With r2SCAN meta-GGA, we obtain for the (1 1 4) surface of tetragonal Mg₈ZnBe₇Te₁₆ [I4̄] a surface energy γ of 0.4 J m⁻².

Calculations on the (1 0 0) surface of tetragonal CaMg₈Hg₁₅Cd₈S₃₂ [I4̄] with r2SCAN meta-GGA yield a surface energy γ of 0.9 J m⁻².

With r2SCAN+rVV10, we obtain for the (1 0 1̄) surface of triclinic Hg₈Zn₃MnTe₁₂ [P1] a surface energy γ of 0.4 J m⁻².

Calculations on the (1̄ 1 1) surface of triclinic Sr₈Cr₇O₂₈(SeO₄) [P1] (no spin) with r2SCAN meta-GGA yield a surface energy γ of 0.4 J m⁻².

With DFT (PBEsol), we obtain for the (1 1 1) surface of monoclinic Ca₂ScTaO₆ [P2₁/c] a surface energy γ of 1.3 J m⁻².

With r2SCAN meta-GGA, we obtain for the (0 1 1) surface of orthorhombic Ba₃Ag₄Sn₄ [Immm] a surface energy γ of 0.6 J m⁻².

With r2SCAN meta-GGA, we obtain for the (0 0 1) surface of orthorhombic La₃AgN [Pnma] a surface energy γ of 0.9 J m⁻².

With r2SCAN meta-GGA, we obtain for the (112̄0) surface of rhombohedral La₂NiCoO₆ [R3̄] a surface energy γ of 1.3 J m⁻².